With DFT-r2SCAN, we obtain for ZnPt2Ti3 [Pmma] an energy of formation of -0.76 eV per atom.
Calculations on Ni12Sn3Sb [P4/mmm] with DFT-r2SCAN yield a field gradient Vzz (Sb) of 0.37 ×10²¹ V/m², a field gradient's asymmetry (Sb) of 0.00, a quadrupole coupling size (Sb) of 4.92 MHz and a highest NQR line (Sb) of 1.48 MHz.
Calculations on C8H20Br2CoO6 [P-1] with r2SCAN+rVV10 yield a mean Bader charge (Co) of 1.34 e, a mean Bader charge (H) of 0.17 e, a mean Bader charge (C) of 0.45 e, a mean Bader charge (O) of -1.16 e and a mean Bader charge (Br) of -0.68 e.
With DFT-r2SCAN, we obtain for Ra3AlO5 [I4/mcm] a states at the Fermi level per eV per atom of its element (Ra 6d) of 0.051, a states at the Fermi level per eV per atom of its element (Al 3p) of 0.003 and a states at the Fermi level per eV per atom of its element (O 2p) of 0.79.